DFT results

compound  space group  system  theory  result  observed
Ga2Si2O7  C2/m  -  sX-LDA  calculated band gap 5.53 eV  -
Pb₄SnS₃Se₂  I4mm, no. 107  -  PET-OMAD-S (machine-learned potential)  elastic constant C44 10.16 GPa; Poisson's ratio (Hill average) 0.305; longitudinal speed of sound in a polycrystal 3.300 km/s; transverse speed of sound in a polycrystal 1.747 km/s; elastic Debye temperature 195.3 K  -
V2Al  Cmcm  -  PET-MAD-S 1.6 (machine-learned potential)  shear modulus (Hill average) 56.04 GPa; Young's modulus (Hill average) 148.2 GPa; Poisson's ratio (Hill average) 0.323; longitudinal speed of sound in a polycrystal 6.436 km/s; transverse speed of sound in a polycrystal 3.293 km/s; elastic Debye temperature 457.8 K  -
ordered In₂.₅Ga₀.₅S₄  I4̄, no. 82  +2% uniaxial strain along [110], other dimensions held  DFT (PBEsol)  density of states within about 0.4 eV of the Fermi level 0.254 states/eV per atom; energy relative to the unstrained cell 2.269 meV/atom; uniaxial stress, positive in tension 1.542 GPa  -
C₆H₄ClNO₂  P1, no. 1  at 1 GPa  rVV10  lowest optical phonon at the zone centre (negative if imaginary) 75.75 cm⁻¹  -
LiZn₂GaO₄  I4̄2m, no. 121  -  DFT (PBEsol)  bulk modulus 116 GPa  -
NbVRuC  P6̄m2, no. 187  -  hybrid DFT (HSE06)  volume 12.3 Å³/atom  -
PtIrSi  P4/nmm, no. 129  -  r²SCAN-L  density of states within about 0.2 eV of the Fermi level 0.447 states/eV per atom  -
wurtzite GaAs  P63mc  -  PET-OMAD-S (machine-learned potential)  mean lattice thermal conductivity at 300 K 27.11 W/(m K); lattice thermal conductivity across the c axis at 300 K 27.73 W/(m K); lattice thermal conductivity along the c axis at 300 K 25.86 W/(m K); mean lattice thermal conductivity at 300 K with a single isotope of each element 27.52 W/(m K)  GaAs (F-43m): thermal conductivity = 46 W/(m K) (typical value); GaAs (phase not stated): thermal conductivity = 45 W/(m K) (undoped, lattice thermal conductivity)
Ba₂AlAu  P3m1, no. 156  -  MACE-MPA-0 (machine-learned potential)  shear modulus (Hill average) 5.65 GPa; Young's modulus (Hill average) 14.61 GPa; elastic constant C11 23.56 GPa; elastic constant C12 10.03 GPa; elastic constant C13 3.53 GPa; elastic constant C33 24.83 GPa  -
Sc₂CoPd  P4/mmm, no. 123  -  hybrid DFT (HSE06)  formation energy -0.82 eV/atom  -
VSn₂I₆  C2/m, no. 12  -  PBEsol+SOC  magnetic moment 0.33 μB/atom  -